Simulation summary

Fr3IrF6 (Fm-3m), neutral Ir vacancy, 40-atom cell; r²SCAN; mean radial displacement of the defect's first coordination shell (positive outward): 0.201 Å; largest atomic shift in the host crystal: 0.637 Å
intermetallic UFeGa$_5$ (P4/mmm), neutral Ga vacancy (VGa) (12-fold site), supercell of 28 atoms; GGA-PBEsol; mean radial displacement of the defect's first coordination shell (positive outward): -0.026 Å; largest atomic shift in the host crystal: 0.047 Å
ThCr2Si2-type BaRu2As2 (I4/mmm), neutral Ru-on-As antisite, 25-atom cell; r²SCAN; mean radial displacement of the defect's first coordination shell (positive outward): -0.203 Å; largest atomic shift in the host crystal: 0.333 Å
calcium antimonide CaSb$_3$ (C2/m), neutral Ca vacancy (VCa), supercell of 32 atoms; r²SCAN; mean radial displacement of the defect's first coordination shell (positive outward): -0.034 Å; largest atomic shift in the host crystal: 0.227 Å